Calculated properties

an N dangling bond (backed by three Ga) near the interface of Al2O3 on GaN(0001), 1.0 Å into the GaN from interface 2, the N face, (000-1), of GaN against Al2O3, total charge 0, reaction: N• + H2 → N-H + H by r2SCAN+rVV10 (remark: one path at one site in one model; the top is that of the reactants' approach, before the bond breaks; not checked against measurements) -> energy at the top of the minimum-energy path relative to the unreacted neutral dangling bond and isolated H<sub>2</sub> 0.35 eV